Computed values

| crystal | symmetry | system | functional | ⟨d(Cl–Si)⟩ over 4 Si neighbors of the defect Cl [angstrom] |
|---|---|---|---|---|
| 4H-SiC | P63mc | Cl on C's site, 4H polytype, charge +3, C3v symmetry | RPBE at r2SCAN's lattice | 2.299 |